* hexagonal Mo2Mn3Fe (#194): r2SCAN meta-GGA Re(ε) at 633 nm 5.6, Im(ε) at 633 nm 39
* SrCuSi (P63/mmc): r2SCAN meta-GGA Re(ε) at 633 nm -5.7, Im(ε) at 633 nm 7.8
* orthorhombic ordered Ba0.5Sr0.5Pd (#26): r2SCAN meta-GGA Re(ε) at 633 nm -0.02, Im(ε) at 633 nm 10
* LaNi2Sb2 (P4/nmm): r2SCAN meta-GGA Re(ε) at 633 nm 1.2, Im(ε) at 633 nm 17
* Y2NiCu3Ga4 (P-4m2): r2SCAN meta-GGA Re(ε) at 633 nm -8.4, Im(ε) at 633 nm 10
* tetragonal Sc2Pd9Te (#123): r2SCAN meta-GGA Re(ε) at 633 nm 10, Im(ε) at 633 nm 27
* hexagonal Sc4SiC2Bi (#187): r2SCAN meta-GGA Re(ε) at 633 nm 0.21, Im(ε) at 633 nm 15
* orthorhombic Sc3PdS (#63): r2SCAN meta-GGA Re(ε) at 633 nm -3.2, Im(ε) at 633 nm 11
* rhombohedral BaZr4Se8 (#166): r2SCAN+rVV10 Re(ε) at 633 nm 8.9, Im(ε) at 633 nm 5.0
* tetragonal Sc5Co4In (#123): r2SCAN meta-GGA Re(ε) at 633 nm 7.5, Im(ε) at 633 nm 15
* monoclinic Ta6Mo2Os (#12): r2SCAN meta-GGA Re(ε) at 633 nm 4.0, Im(ε) at 633 nm 27
* Mg3Ag4Zn4 (I4/mmm): r2SCAN meta-GGA Re(ε) at 633 nm -11, Im(ε) at 633 nm 19
* TaO (Pm-3m): r2SCAN meta-GGA Re(ε) at 633 nm 2.4, Im(ε) at 633 nm 19
* cubic NbCo4Zn (#216): r2SCAN meta-GGA Re(ε) at 633 nm -4.3, Im(ε) at 633 nm 23
* tetragonal Ca3MgPd4 (#123): r2SCAN meta-GGA Re(ε) at 633 nm -11, Im(ε) at 633 nm 8.5
* ScAg2Bi (P4/mmm): r2SCAN meta-GGA Re(ε) at 633 nm -3.1, Im(ε) at 633 nm 21